* MgZnSe2 (space group Pmn21): AMSET (on r2SCAN's bands) electron drift mobility in the photodiode 248.0 cm2/V·s, photodiode hole mobility μ$_{h}$ 18.6 cm2/V·s
* trigonal Se1 Te4 (space group P3$_{1}$21), wavelength: 1000, thickness: 600, diameter: 5, bias: 1.2, gap: HSE06, bands: hse06: AMSET (on HSE06's bands) electron drift mobility in the photodiode 1046.2 cm2/V·s, photodiode hole mobility μ$_{h}$ 362.2 cm2/V·s